First-principles data

Task: estimate the HSE06 result for trigonal CaScCu$_2$Ge$_2$ (P$\bar{3}$m1).
Answer: lowest optical-branch frequency at the BZ center (negative for an imaginary mode) 52.43 cm⁻¹

Task: estimate the HSE06 result for cubic AgIn$_2$AlF$_6$ (Fm$\bar{3}$m).
Answer: calculated minimum direct energy gap 3.928 eV

Task: estimate the r2SCAN result for Ag3TiF7 (Cm).
Answer: mean distance between the titanium site and the 7 closest atoms 1.947 angstrom

Task: estimate the TASK result for monoclinic Rb$_2$NaRhI$_2$Br$_4$ (C2/m).
Answer: calculated bandgap 1.86 eV

Task: estimate the PBEsol result for Sr6SbAs2Br3 (C2/m).
Answer: longitudinal wave speed c$_L$ in a polycrystal 3.408 km s⁻¹, shear sound speed (polycrystalline) 1.963 km s⁻¹ and Debye temperature from elastic constants 202.0 K

Task: estimate the r2SCAN result for monoclinic Ca$_2$Al$_3$SnGe$_4$ (Cm).
Answer: average distance between Al and its 4 nearest neighbours 2.588 angstrom and average distance between Sn and its 4 nearest neighbours 2.698 angstrom

Task: estimate the MACE-MPA-0 (machine-learned potential) result for tetragonal Cu$_4$Bi (I4/m).
Answer: atomic volume 15.3 Å3/atom

Task: estimate the WC result for monoclinic Ba$_2$Zn$_3$CdO$_6$ (C2).
Answer: formation energy per atom -1.89 eV/atom